1. GaAlAsSb (space group R3m), -2% uniaxial strain along [0001]: PET-OMat-S (machine-learned potential) strain energy 3.353 meV atom⁻¹, uniaxial normal stress (compression negative) -2.040 GPa